DFT results

crystal	case	functional	remark	result
the aqueous cleavage of the Si-P bond of SiF3-PH2 (a cluster model of phosphorus-doped silicon) by water	3 further explicit waters, in pure water, associative path	ωB97M-V/SMD//B3LYP-D4	this method missed its lab check; the change with temperature is unreliable	maximum Gibbs energy rise from the reactants or any minimum to a later transition state at 80 °C 58.1 kJ/mol; log10 of the pseudo-first-order Eyring rate constant per bond in s⁻¹ at 80 °C in pure water 4.3; maximum Gibbs energy rise from the reactants or any minimum to a later transition state at 160 °C 72.0 kJ/mol; log10 of the pseudo-first-order Eyring rate constant per bond in s⁻¹ at 160 °C in pure water 4.3
Si-O scission of Si(CF3)(OH)2-OSiH3 by HF2⁻ in water, modelling a low-k film or a silane-derived monolayer	3 further explicit waters, etchant at 1 mol/L, associative path	ωB97M-V/SMD//B3LYP-D4	this method missed its lab check; the change with temperature is unreliable	maximum Gibbs energy rise from the reactants or any minimum to a later transition state at 80 °C 31.8 kJ/mol; log₁₀(k_TST/s⁻¹) per bond (80 °C, [etchant] = 1 M) 8.2
oxidation of the Si–Ge bond in the SiGe cluster model SiH(GeH3)2-GeH3 by H2SO5 in aqueous solution	3 further explicit waters, etchant at 1 mol/L, its parts already together, one-step oxidation	ωB97M-V/SMD//B3LYP-D4	this method missed its lab check; the change with temperature is unreliable; ωB97M-V's barriers for Ge and SiGe are far above those from measured etch rates	maximum Gibbs energy rise from the reactants or any minimum to a later transition state at 80 °C 153.3 kJ/mol; log10 of the Eyring rate constant per bond (s⁻¹) at 80 °C and 1 M preassociated etchant -9.8; maximum Gibbs energy rise from the reactants or any minimum to a later transition state at 130 °C 162.8 kJ/mol; log10 of the Eyring rate constant per bond (s⁻¹) at 130 °C and 1 M preassociated etchant -8.2
NH3-mediated water attack that cleaves the Si–O bond of Si(CH3)(OH)2-OSi(OH)3 (a molecular model of a low-κ organosilicate) in aqueous solution	3 further explicit waters, etchant at 1 mol/L, associative path	ωB97M-V/SMD//B3LYP-D4	this method missed its lab check; the change with temperature is unreliable	maximum Gibbs energy rise from the reactants or any minimum to a later transition state at 80 °C 84.8 kJ/mol; log₁₀(k_TST/s⁻¹) per bond (80 °C, [etchant] = 1 M) 0.3
Si–Si bond scission in Si(SiH3)3-SiH3 (Si cluster model) by aqueous F⁻ in the presence of NH4⁺	3 further explicit waters, etchant at 1 mol/L, its parts already together, direct path with no adduct	ωB97M-V/SMD//B3LYP-D4	this method missed its lab check; the change with temperature is unreliable	maximum Gibbs energy rise from the reactants or any minimum to a later transition state at 80 °C 139.9 kJ/mol; log10 of the Eyring rate constant per bond (s⁻¹) at 80 °C and 1 M preassociated etchant -7.8
aqueous cleavage of the Si-Si bond of SiF3-SiH2CH3 (a cluster model of carbon-doped silicon) by HF	3 further explicit waters, etchant at 1 mol/L, associative path	ωB97M-V/SMD//B3LYP-D4	this method missed its lab check; the change with temperature is unreliable	maximum Gibbs energy rise from the reactants or any minimum to a later transition state at 80 °C 137.4 kJ/mol; log₁₀(k_TST/s⁻¹) per bond (80 °C, [etchant] = 1 M) -7.5
the aqueous cleavage of the Ge-Si bond of GeH2(OH)-SiH3 (a cluster model of SiGe) by OH⁻ with N(CH3)4⁺	3 further explicit waters, etchant at 1 mol/L, its parts already together, associative path	ωB97M-V/SMD//B3LYP-D4	this method missed its lab check; the change with temperature is unreliable; ωB97M-V's barriers for Ge and SiGe are far above those from measured etch rates	maximum Gibbs energy rise from the reactants or any minimum to a later transition state at 80 °C 92.9 kJ/mol; log10 of the Eyring rate constant per bond (s⁻¹) at 80 °C and 1 M preassociated etchant -0.9
SiGe oxide etching by acid hydrolysis with H3O⁺(aq) (cluster Ge(OH)3-OSiH3, Ge-O bond broken)	4 further explicit waters, etchant at 1 mol/L, associative path	ωB97M-V/SMD//B3LYP-D4	this method missed its lab check; the change with temperature is unreliable; probably too high, as the hydronium must stay beside the bond	maximum Gibbs energy rise from the reactants or any minimum to a later transition state at 80 °C 65.3 kJ/mol; log₁₀(k_TST/s⁻¹) per bond (80 °C, [etchant] = 1 M) 3.2; maximum Gibbs energy rise from the reactants or any minimum to a later transition state at 160 °C 83.2 kJ/mol; log₁₀(k_TST/s⁻¹) per bond (160 °C, [etchant] = 1 M) 2.9
aqueous HF-assisted H2O2 oxidation of the Ge-H bond of GeH2(GeH3)-H, a cluster model for germanium	3 further explicit waters, etchant at 1 mol/L, its parts already together, one-step oxidation	ωB97M-V/SMD//B3LYP-D4	this method missed its lab check; the change with temperature is unreliable; B3LYP-D4 and ωB97M-V disagree, so the saddle may be misplaced; probably too high, as this functional overestimates saddles with a long O-O bond; ωB97M-V's barriers for Ge and SiGe are far above those from measured etch rates	maximum Gibbs energy rise from the reactants or any minimum to a later transition state at 80 °C 161.1 kJ/mol; log10 of the Eyring rate constant per bond (s⁻¹) at 80 °C and 1 M preassociated etchant -11.0
HF2⁻-mediated Ge–O bond scission in the GeO2 model cluster Ge(OH)3-OGe(OH)3 in water	6 further explicit waters, etchant at 1 mol/L, associative path	ωB97M-V/SMD//B3LYP-D4	this method missed its lab check; the change with temperature is unreliable	maximum Gibbs energy rise from the reactants or any minimum to a later transition state at 80 °C 35.0 kJ/mol; log₁₀(k_TST/s⁻¹) per bond (80 °C, [etchant] = 1 M) 7.7
aqueous-phase oxidation by H2O2 of the Si-H bond in silicon modeled as a SiH(SiH3)F-H cluster	3 further explicit waters, etchant at 1 mol/L, multistep oxidation	ωB97M-V/SMD//B3LYP-D4	this method missed its lab check; the change with temperature is unreliable	maximum Gibbs energy rise from the reactants or any minimum to a later transition state at 80 °C 123.1 kJ/mol; log₁₀(k_TST/s⁻¹) per bond (80 °C, [etchant] = 1 M) -5.3
aqueous cleavage of the Si-O bond of SiF-O at a bridgehead of the cage Si(OSiH2O)3SiH (a cluster model of SiO2) by HF2⁻	3 further explicit waters, etchant at 1 mol/L, associative path	ωB97M-V/SMD//B3LYP-D4	this method missed its lab check; the change with temperature is unreliable	maximum Gibbs energy rise from the reactants or any minimum to a later transition state at 80 °C 52.5 kJ/mol; log₁₀(k_TST/s⁻¹) per bond (80 °C, [etchant] = 1 M) 5.1
aqueous-phase reaction of H2O with GeH2(GeH3)-GeH3 (Ge cluster model) that breaks the Ge-Ge bond	2 further explicit waters, in pure water, direct path with no adduct	ωB97M-V/SMD//B3LYP-D4	this method missed its lab check; the change with temperature is unreliable; ωB97M-V's barriers for Ge and SiGe are far above those from measured etch rates	maximum Gibbs energy rise from the reactants or any minimum to a later transition state at 80 °C 184.1 kJ/mol; log10 of the pseudo-first-order Eyring rate constant per bond in s⁻¹ at 80 °C in pure water -14.4; maximum Gibbs energy rise from the reactants or any minimum to a later transition state at 160 °C 196.8 kJ/mol; log10 of the pseudo-first-order Eyring rate constant per bond in s⁻¹ at 160 °C in pure water -10.8
the aqueous cleavage of the In-N bond of InCl2(H2O)-NHIn(OH)2(H2O) (a cluster model of InN) by water	3 further explicit waters, in pure water, hydrolysis	ωB97M-V/SMD//B3LYP-D4	this method missed its lab check; the change with temperature is unreliable; the metal has fewer neighbors than in many solids, so may react far more easily than its film; the metal may hold too few waters; ωB97M-V's barriers on metals are below measured ones; forms with a further bridge, which can be much lower, were left out	maximum Gibbs energy rise from the reactants or any minimum to a later transition state at 80 °C 58.8 kJ/mol; log10 of the pseudo-first-order Eyring rate constant per bond in s⁻¹ at 80 °C in pure water 4.2; maximum Gibbs energy rise from the reactants or any minimum to a later transition state at 160 °C 57.4 kJ/mol; log10 of the pseudo-first-order Eyring rate constant per bond in s⁻¹ at 160 °C in pure water 6.0
water-induced Zr–O bond scission in aqueous Zr(OH)3-OZr(OH)3 (a molecular model of ZrO2)	4 further explicit waters, in pure water, hydrolysis	ωB97M-V/SMD//B3LYP-D4	this method missed its lab check; the change with temperature is unreliable; the metal has fewer neighbors than in many solids, so may react far more easily than its film; the metal may hold too few waters; ωB97M-V's barriers on metals are below measured ones; forms with a further bridge, which can be much lower, were left out	maximum Gibbs energy rise from the reactants or any minimum to a later transition state at 80 °C 51.7 kJ/mol; log10 of the pseudo-first-order Eyring rate constant per bond in s⁻¹ at 80 °C in pure water 5.2; maximum Gibbs energy rise from the reactants or any minimum to a later transition state at 160 °C 52.9 kJ/mol; log10 of the pseudo-first-order Eyring rate constant per bond in s⁻¹ at 160 °C in pure water 6.6
aqueous acid attack by H3O⁺ on cluster-modeled ZnSe (Zn(OH)(H2O)2-SeH) with hydrolytic Zn-Se bond rupture	3 further explicit waters, etchant at 1 mol/L, hydrolysis	ωB97M-V/SMD//B3LYP-D4	this method missed its lab check; the change with temperature is unreliable; the metal has fewer neighbors than in many solids, so may react far more easily than its film; the metal may hold too few waters; ωB97M-V's barriers on metals are below measured ones	maximum Gibbs energy rise from the reactants or any minimum to a later transition state at 80 °C 46.4 kJ/mol; log₁₀(k_TST/s⁻¹) per bond (80 °C, [etchant] = 1 M) 6.0; maximum Gibbs energy rise from the reactants or any minimum to a later transition state at 160 °C 46.5 kJ/mol; log₁₀(k_TST/s⁻¹) per bond (160 °C, [etchant] = 1 M) 7.4
aqueous-phase scission of the Si-C linkage by NH2O⁻ in the Si(OH)F2-CH3 cluster representing an organosilicate low-κ dielectric	3 further explicit waters, etchant at 1 mol/L, associative path	ωB97M-V/SMD//B3LYP-D4	this method missed its lab check; the change with temperature is unreliable	activation free energy at 80 °C (largest rise from the reactants or any earlier minimum, on or off the pathway) 125.0 kJ/mol; log₁₀(k_TST/s⁻¹) per bond (80 °C, [etchant] = 1 M) -5.6
rupture of the Si–N linkage of SiF3-N(SiH3)2, a molecular model of silicon nitride, by HF together with acetic acid in aqueous medium	3 further explicit waters, etchant at 1 mol/L, its parts already together, associative path	ωB97M-V/SMD//B3LYP-D4	this method missed its lab check; the change with temperature is unreliable; another of the molecules may react from a side branch more easily; ωB97M-V's Si-N barriers are far below those from measured etch rates	maximum Gibbs energy rise from the reactants or any minimum to a later transition state at 80 °C 38.3 kJ/mol
oxidative attack of ClO⁻ on the Si–Si bond of the SiH(SiH3)(OH)–SiH3 cluster model of Si in water	3 further explicit waters, etchant at 1 mol/L, one-step oxidation	ωB97M-V/SMD//B3LYP-D4	this method missed its lab check; the change with temperature is unreliable; only the oxidant's O transfer was searched, and its Cl transfer may be much faster	maximum Gibbs energy rise from the reactants or any minimum to a later transition state at 80 °C 47.7 kJ/mol; log₁₀(k_TST/s⁻¹) per bond (80 °C, [etchant] = 1 M) 5.8
aqueous cleavage of the Si-N bond of SiCl(OH)2-NHSiH3 (a cluster model of nitride with leftover Cl) by H3PO4 with H3O⁺	3 further explicit waters, etchant at 1 mol/L, its parts already together, associative path	ωB97M-V/SMD//B3LYP-D4	this method missed its lab check; the change with temperature is unreliable; ωB97M-V's Si-N barriers are far below those from measured etch rates	maximum Gibbs energy rise from the reactants or any minimum to a later transition state at 80 °C 45.0 kJ/mol; log10 of the Eyring rate constant per bond (s⁻¹) at 80 °C and 1 M preassociated etchant 6.2; maximum Gibbs energy rise from the reactants or any minimum to a later transition state at 160 °C 62.7 kJ/mol; log10 of the Eyring rate constant per bond (s⁻¹) at 160 °C and 1 M preassociated etchant 5.4
aqueous cleavage of the Hf-N bond of Hf(NH2)3-NHHf(NH2)3 (a cluster model of a nitrogen-rich nitride of Hf) by F⁻	3 further explicit waters, etchant at 1 mol/L, a path on which the metal first binds the new group	ωB97M-V/SMD//B3LYP-D4	this method missed its lab check; the change with temperature is unreliable; another path, with a much lower barrier, may be taken instead; the metal has fewer neighbors than in many solids, so may react far more easily than its film; the metal may hold too few waters; ωB97M-V's barriers on metals are below measured ones; forms with a further bridge, which can be much lower, were left out	maximum Gibbs energy rise from the reactants or any minimum to a later transition state at 80 °C 56.5 kJ/mol; log₁₀(k_TST/s⁻¹) per bond (80 °C, [etchant] = 1 M) 4.5
the aqueous oxidation of the Si-Ge bond of SiH3-GeH3 (a cluster model of SiGe) by peracetic acid with HF	3 further explicit waters, etchant at 1 mol/L, its parts already together, one-step oxidation	ωB97M-V/SMD//B3LYP-D4	this method missed its lab check; the change with temperature is unreliable; ωB97M-V's barriers for Ge and SiGe are far above those from measured etch rates	maximum Gibbs energy rise from the reactants or any minimum to a later transition state at 80 °C 127.9 kJ/mol; log10 of the Eyring rate constant per bond (s⁻¹) at 80 °C and 1 M preassociated etchant -6.0
rupture of the silicon–oxygen bond of the low-k organosilicate model compound Si(CH3)(OH)2-OSiH3 by H3PO4 in an aqueous medium	2 further explicit waters, etchant at 1 mol/L, associative path	ωB97M-V/SMD//B3LYP-D4	this method missed its lab check; the change with temperature is unreliable	maximum Gibbs energy rise from the reactants or any minimum to a later transition state at 80 °C 89.7 kJ/mol; log₁₀(k_TST/s⁻¹) per bond (80 °C, [etchant] = 1 M) -0.4; maximum Gibbs energy rise from the reactants or any minimum to a later transition state at 160 °C 104.6 kJ/mol; log₁₀(k_TST/s⁻¹) per bond (160 °C, [etchant] = 1 M) 0.3
attack of HCl(aq) that breaks the Si–N bond of Si(NH2)2F-NHSiH3 (a cluster representing silicon nitride)	3 further explicit waters, etchant at 1 mol/L, its parts already together, associative path	ωB97M-V/SMD//B3LYP-D4	this method missed its lab check; the change with temperature is unreliable; probably overstates the barrier, as another protonated group would leave first; another of the molecules may react from a side branch more easily; ωB97M-V's Si-N barriers are far below those from measured etch rates	maximum Gibbs energy rise from the reactants or any minimum to a later transition state at 80 °C 74.0 kJ/mol; log10 of the Eyring rate constant per bond (s⁻¹) at 80 °C and 1 M preassociated etchant 1.9
aqueous Si–N bond cleavage in Si(NHSiH3)(OH)2-NHSiH3 (Si3N4 cluster model) by H2O with the assistance of H3PO4	3 further explicit waters, etchant at 1 mol/L, associative path	ωB97M-V/SMD//B3LYP-D4	this method missed its lab check; the change with temperature is unreliable; another of the molecules may react from a side branch more easily; ωB97M-V's Si-N barriers are far below those from measured etch rates	maximum Gibbs energy rise from the reactants or any minimum to a later transition state at 80 °C 63.1 kJ/mol; maximum Gibbs energy rise from the reactants or any minimum to a later transition state at 160 °C 81.1 kJ/mol
aqueous cleavage of the Ge-O bond of Ge(GeH3)2(OH)-OGeH3 (a cluster model of germanium's native oxide) by H2O2 (keeping its O-O bond)	3 further explicit waters, etchant at 1 mol/L, associative path	ωB97M-V/SMD//B3LYP-D4	this method missed its lab check; the change with temperature is unreliable	maximum Gibbs energy rise from the reactants or any minimum to a later transition state at 80 °C 102.6 kJ/mol; log₁₀(k_TST/s⁻¹) per bond (80 °C, [etchant] = 1 M) -2.3
aqueous cleavage of the Si-O bond of Si(OH)2-O in the ring Si(OH)2O(SiH2O)4 (a cluster model of SiO2) by HF with HCl	3 further explicit waters, etchant at 1 mol/L, its parts already together, associative path	ωB97M-V/SMD//B3LYP-D4	this method missed its lab check; the change with temperature is unreliable	maximum Gibbs energy rise from the reactants or any minimum to a later transition state at 80 °C 67.3 kJ/mol; log10 of the Eyring rate constant per bond (s⁻¹) at 80 °C and 1 M preassociated etchant 2.9
aqueous reaction ZrF3-NHZr(OH)3 + F⁻ (Zr–N cleavage, cluster model of an oxidized Zr nitride surface)	3 further explicit waters, etchant at 1 mol/L, a path on which the metal first binds the new group	ωB97M-V/SMD//B3LYP-D4	this method missed its lab check; the change with temperature is unreliable; the metal has fewer neighbors than in many solids, so may react far more easily than its film; the metal may hold too few waters; ωB97M-V's barriers on metals are below measured ones; forms with a further bridge, which can be much lower, were left out	maximum Gibbs energy rise from the reactants or any minimum to a later transition state at 80 °C 77.4 kJ/mol; log₁₀(k_TST/s⁻¹) per bond (80 °C, [etchant] = 1 M) 1.4
aqueous reaction of HF2⁻ and NH4⁺ with Si(NHSiH3)2(NH2)-NH2 (a model cluster for Si3N4) that breaks the Si–N bond	3 further explicit waters, etchant at 1 mol/L, its parts already together, associative path	ωB97M-V/SMD//B3LYP-D4	this method missed its lab check; the change with temperature is unreliable; ωB97M-V's Si-N barriers are far below those from measured etch rates	activation free energy at 80 °C (largest rise from the reactants or any earlier minimum, on or off the pathway) 33.5 kJ/mol; log10 of the Eyring rate constant per bond (s⁻¹) at 80 °C and 1 M preassociated etchant 7.9
aqueous-phase attack of the HF2⁻ ion that cleaves the Si–N bond of Si(NH2)2(OH)-NHSiH3 (a cluster representing silicon nitride)	4 further explicit waters, etchant at 1 mol/L, associative path	ωB97M-V/SMD//B3LYP-D4	this method missed its lab check; the change with temperature is unreliable; probably overstates the barrier, as another protonated group would leave first; ωB97M-V's Si-N barriers are far below those from measured etch rates	maximum Gibbs energy rise from the reactants or any minimum to a later transition state at 80 °C 74.1 kJ/mol; log₁₀(k_TST/s⁻¹) per bond (80 °C, [etchant] = 1 M) 1.9
the aqueous cleavage of the Si-H bond of Si(SiH3)2(OH)-H (a cluster model of silicon) by water (helped by NH3)	3 further explicit waters, etchant at 1 mol/L, associative path	ωB97M-V/SMD//B3LYP-D4	this method missed its lab check; the change with temperature is unreliable; rough, as its top isn't a saddle	maximum Gibbs energy rise from the reactants or any minimum to a later transition state at 80 °C 83.6 kJ/mol; log₁₀(k_TST/s⁻¹) per bond (80 °C, [etchant] = 1 M) 0.5
aqueous cleavage of the Si-O bond of Si(OH)-O at a corner of the cube Si8O12, whose other corners bear H (a cluster model of SiO2) by HF with H3O⁺	3 further explicit waters, etchant at 1 mol/L, its parts already together, associative path	ωB97M-V/SMD//B3LYP-D4	this method missed its lab check; the change with temperature is unreliable	maximum Gibbs energy rise from the reactants or any minimum to a later transition state at 80 °C 82.9 kJ/mol; log10 of the Eyring rate constant per bond (s⁻¹) at 80 °C and 1 M preassociated etchant 0.6